DFT results

DFT (r2SCAN) predicts that SrPt₃Ga₂ in P6/mmm has an a-axis length of 5.674 Å, a c-axis length of 3.950 Å, a ρ of 12.25 g/cm3, a mean nearest-neighbour distance of 2.684 Å and an average distance d_avg from Sr to the 18 nearest atoms of 3.397 Å. DFT (r2SCAN) gives the Cl_{S} defect (site 1 of 3) in Ti₄PdS₈ in C2/m (1-in-16 replacement) an a-axis length of 11.90 Å, a lattice parameter b of 6.846 Å, a c-axis length of 8.576 Å, an average distance from the impurity site to the 4 nearest atoms of 2.651 Å and a lattice volume change on a per-atom basis of 1.071 %. DFT (r2SCAN) predicts that the Ni_{Ir} defect (next to 12 Ir) in RuIr in P6̄m2 (25% Ni doping) has an a-axis length of 2.708 Å, a c-axis length of 16.95 Å, an average distance from the impurity site to the 12 nearest atoms of 2.642 Å and a lattice volume change on a per-atom basis of -2.963 %. DFT (r2SCAN) predicts that the Mg_{Al} defect (site 2 of 3) in ordered Ga₀.₂₅Al₀.₇₅N in P2₁ (1-in-12 replacement) has an a-axis length of 5.445 Å, a lattice parameter b of 5.048 Å, a c-axis length of 6.288 Å, an average distance from the impurity site to the 4 nearest atoms of 2.044 Å and a lattice volume change on a per-atom basis of 1.466 %.